First-principles data

Compound; Symmetry; Functional; Result
BiXeF9; P-1, #2; r2SCAN+rVV10; "mean Bi Bader volume 11.8 Å³; mean Xe Bader volume 18.5 Å³; mean F Bader volume 14.9 Å³"
NbKOBr2Cl2; C2, #5; r2SCAN+rVV10; "mean K Bader volume 20.3 Å³; mean Nb Bader volume 10.8 Å³; mean O Bader volume 15.0 Å³; mean Br Bader volume 35.0 Å³; mean Cl Bader volume 32.1 Å³"
NiBiRbCl6; P312, #149; r2SCAN+U+rVV10; "mean Rb Bader volume 28.7 Å³; mean Bi Bader volume 20.5 Å³; mean Ni Bader volume 10.3 Å³; mean Cl Bader volume 32.6 Å³"
Ba2PtSn; P21/m; r2SCAN; "mean Ba Bader volume 31.6 Å³; mean Pt Bader volume 37.8 Å³; mean Sn Bader volume 40.9 Å³"
Sn3Ag4MgBa2; P-4m2, #115; r2SCAN; "mean Ba Bader volume 28.2 Å³; mean Mg Bader volume 9.7 Å³; mean Ag Bader volume 27.5 Å³; mean Sn Bader volume 29.9 Å³"
IrLa6Te5; C2/m, #12; r2SCAN+rVV10; "mean La Bader volume 24.2 Å³; mean Ir Bader volume 38.2 Å³; mean Te Bader volume 43.0 Å³"
Al5ZrSc4; P4/mmm, #123; r2SCAN; "mean Sc Bader volume 12.6 Å³; mean Zr Bader volume 18.4 Å³; mean Al Bader volume 24.6 Å³"
Ag2Mg5La; Immm, #71; r2SCAN; "mean La Bader volume 27.6 Å³; mean Mg Bader volume 12.7 Å³; mean Ag Bader volume 48.6 Å³"
HfCdTlF7; Cmcm, #63; r2SCAN; "mean Tl Bader volume 30.9 Å³; mean Cd Bader volume 13.6 Å³; mean Hf Bader volume 9.4 Å³; mean F Bader volume 14.9 Å³"
Cr5NiS8; P-1, #2; r2SCAN; "mean Ni Bader volume 10.6 Å³; mean Cr Bader volume 9.7 Å³; mean S Bader volume 21.8 Å³"
InNaRb2I4; P2/m, #10; r2SCAN+rVV10; "mean Rb Bader volume 30.2 Å³; mean Na Bader volume 11.2 Å³; mean In Bader volume 32.5 Å³; mean I Bader volume 59.1 Å³"
ZnIn2Bi; P4/mmm; r2SCAN+rVV10; "mean Zn Bader volume 18.6 Å³; mean In Bader volume 24.2 Å³; mean Bi Bader volume 31.0 Å³"
C14H8Fe2N2O8Se2; P2_1, #4; r2SCAN+rVV10; "mean N Bader volume 9.2 Å³; mean H Bader volume 5.6 Å³; mean Fe Bader volume 9.9 Å³; mean C Bader volume 9.9 Å³; mean O Bader volume 18.7 Å³; mean Se Bader volume 27.6 Å³"
TiLa2SrN4; Cmcm, #63; r2SCAN; "mean Sr Bader volume 19.8 Å³; mean La Bader volume 19.7 Å³; mean Ti Bader volume 8.9 Å³; mean N Bader volume 18.4 Å³"
Co2Pr2I; P6_3/mmc, #194; r2SCAN+rVV10; "mean Pr Bader volume 23.2 Å³; mean Co Bader volume 19.4 Å³; mean I Bader volume 40.6 Å³"
RhY2P; Amm2, #38; r2SCAN; "mean Y Bader volume 15.4 Å³; mean Rh Bader volume 27.2 Å³; mean P Bader volume 25.8 Å³"
Bi2YBa3O9; P-3m1, #164; r2SCAN; "mean Ba Bader volume 24.2 Å³; mean Y Bader volume 11.8 Å³; mean Bi Bader volume 13.0 Å³; mean O Bader volume 14.8 Å³"
AlGa5Zn6; C2/m, #12; r2SCAN; "mean Zn Bader volume 15.6 Å³; mean Ga Bader volume 17.1 Å³; mean Al Bader volume 12.6 Å³"
Cu4CaP2; P4_2/mnm, #136; r2SCAN; "mean Ca Bader volume 12.2 Å³; mean Cu Bader volume 12.3 Å³; mean P Bader volume 19.0 Å³"
WMoNi4; Pmmm; r2SCAN; "mean W Bader volume 13.8 Å³; mean Mo Bader volume 13.3 Å³; mean Ni Bader volume 11.3 Å³"
Mo2Zr2C3; C2/m, #12; r2SCAN; "mean Zr Bader volume 12.7 Å³; mean Mo Bader volume 15.6 Å³; mean C Bader volume 11.8 Å³"
La8Te; P-62m, #189; r2SCAN; "mean La Bader volume 36.8 Å³; mean Te Bader volume 38.2 Å³"
C12H16OSi; P2_1, #4; r2SCAN+rVV10; "mean H Bader volume 6.8 Å³; mean Si Bader volume 4.5 Å³; mean C Bader volume 11.3 Å³; mean O Bader volume 18.8 Å³"
Rh2Ag5F12; C2/m, #12; r2SCAN; "mean Ag Bader volume 18.3 Å³; mean Rh Bader volume 12.1 Å³; mean F Bader volume 13.2 Å³"
NiPd3Sb2; Cmc21; r2SCAN; "mean Ni Bader volume 12.5 Å³; mean Pd Bader volume 17.2 Å³; mean Sb Bader volume 18.4 Å³"
YAgSe2; Cm; r2SCAN; "mean Ag Bader volume 21.1 Å³; mean Y Bader volume 15.0 Å³; mean Se Bader volume 31.0 Å³"
Cu5NiS4; Pmmn; r2SCAN; "mean Cu Bader volume 12.5 Å³; mean Ni Bader volume 11.9 Å³; mean S Bader volume 20.3 Å³"
MgNiPdZn; F-43m; r2SCAN; "mean Mg Bader volume 5.1 Å³; mean Ni Bader volume 15.8 Å³; mean Pd Bader volume 20.7 Å³; mean Zn Bader volume 12.9 Å³"
SnNb2Zr; Cmcm, #63; r2SCAN; "mean Zr Bader volume 17.2 Å³; mean Nb Bader volume 18.5 Å³; mean Sn Bader volume 28.0 Å³"
Ir2MnCa2; C2/c, #15; r2SCAN; "mean Ca Bader volume 13.8 Å³; mean Mn Bader volume 17.0 Å³; mean Ir Bader volume 29.8 Å³"
antiperovskite PbCa3O; Pm-3m, #221; r2SCAN; "mean Ca Bader volume 14.5 Å³; mean Pb Bader volume 53.3 Å³; mean O Bader volume 16.4 Å³"
AlTlP2O7; P2_1/c, #14; r2SCAN; "mean Tl Bader volume 28.6 Å³; mean Al Bader volume 3.2 Å³; mean P Bader volume 2.7 Å³; mean O Bader volume 14.7 Å³"